First-principles data

CaPdAu (space group C2/m), neutral Ca vacancy, 36-atom cell
functional: r2SCAN+D3(BJ)
density of states within about 0.4 eV of the Fermi level: 0.341 states/eV per atom

FeNi₂ (space group #141)
functional: PBEsol
density of states within about 0.4 eV of the Fermi level: 0.908 states/eV per atom
spin polarisation near the Fermi level: -51.87 %
shear modulus (Hill average): 105.2 GPa
Young's modulus (Hill average): 272.3 GPa
elastic constant C11: 309.7 GPa
elastic constant C12: 180.7 GPa

1T-S₂V (space group #164)
functional: rVV10
density of states within about 0.4 eV of the Fermi level: 0.619 states/eV per atom
spin polarisation near the Fermi level: 12.40 %
largest spin moment on one atom: 0.594 μB

B₆ScV₂ (space group #191), Nb substitutional on vanadium, 1 out of 12
functional: PBEsol
density of states within about 0.4 eV of the Fermi level: 0.309 states/eV per atom

CuMg₃Y₂ (space group #166)
functional: r²SCAN
density of states within about 0.4 eV of the Fermi level: 0.814 states/eV per atom

AgAl₇La₂ (space group #115), neutral Al vacancy (site 5 of 5), 30 atoms per supercell
functional: HSE06
density of states within about 0.4 eV of the Fermi level: 0.272 states/eV per atom

C₃Si₂Ta (space group #8), Sc substitutional on Ta (site 2 of 2), 1 out of 6
functional: LDA
density of states within about 0.4 eV of the Fermi level: 0.231 states/eV per atom

H₂O₅Sr₃V₂ (space group #71), N substitutional on O (site 1 of 3), 20% N doping
functional: r2SCAN+D3(BJ)
remark: not the ground state
density of states within about 0.4 eV of the Fermi level: 0.147 states/eV per atom
spin polarisation near the Fermi level: 98.41 %
net spin moment of the cell: 3 μB
largest spin moment on one atom: 1.222 μB

AgCaLaMg (space group #99), neutral La vacancy, 32 atoms per supercell
functional: SOGGA11
remark: doubtful: the cell isn't fully relaxed
density of states within about 0.4 eV of the Fermi level: 0.862 states/eV per atom

CsCl-type RuSi (space group #221), Pt substitutional on Ru, 1 out of 16
functional: LDA
remark: doubtful
density of states within about 0.4 eV of the Fermi level: 0.331 states/eV per atom

HfSnSe2Te2 (space group P-3m1), neutral Sn-on-Se antisite, 24-atom cell
functional: rVV10
density of states within about 0.4 eV of the Fermi level: 0.344 states/eV per atom

NiPtRh₂ (space group #123), Co substitutional on Ni, 1 out of 8
functional: BEEF-vdW
density of states within about 0.4 eV of the Fermi level: 1.393 states/eV per atom
spin polarisation near the Fermi level: -21.64 %
net spin moment of the cell: 15.78 μB
largest spin moment on one atom: 1.986 μB

In₄S₂Se₃ (space group #12), Sb substitutional on Se (5-fold site), 11.1% Sb doping
functional: r²SCAN
density of states within about 0.4 eV of the Fermi level: 0.222 states/eV per atom

CSiTi₂ MAX phase
functional: LDA
density of states within about 0.4 eV of the Fermi level: 0.393 states/eV per atom

Al₃Ge₂Mg₃Zn (space group #157), neutral interstitial Mg, 27 atoms per supercell
functional: PBEsol
density of states within about 0.4 eV of the Fermi level: 0.342 states/eV per atom

Co₂Ni₃Pd₃ (space group #8), Al substitutional on Pd (next to 4 Co, 5 Ni and 3 Pd), 1 out of 9
functional: HISS
remark: doubtful: the cells may be in different spin or electronic states, so their differences needn't come from the stated change
density of states within about 0.4 eV of the Fermi level: 0.266 states/eV per atom
spin polarisation near the Fermi level: -18.49 %
net spin moment of the cell: 21.06 μB
largest spin moment on one atom: 2.062 μB